DFT results

compound	case	method	remark	initial-state Si 2p BE with the defect minus that without it, for one atom 3.2 Å from the defect center [eV]	initial-state Si 2p BE with the defect minus that without it, for one atom 3.5 Å from the defect center [eV]	initial-state O 1s BE with the defect minus that without it, for one atom 3.9 Å from the defect center [eV]	defect-induced initial-state O 1s binding-energy shift averaged over 2 atoms 4.4 Å from the defect center [eV]	initial-state Si 2p BE with the defect minus that without it, for one atom 4.4 Å from the defect center [eV]	initial-state Si 2p BE with the defect minus that without it, for one atom 4.5 Å from the defect center [eV]
SiO2 on Si(001) (model 2)	regular Si-Si bond with added Cl (charge -1; 1.1 Å into the Si from the interface; nearest its centre are Si at 0.6 Å, O at 1.0 Å and O at 1.7 Å) in a stack	PBEsol on HSE06 geometries	atoms' shifts narrowly missed their lab check; one small model of the interface; the passivant doesn't stay bonded at the defect	-0.31	-0.29	-0.32	-0.49	-0.28	-0.47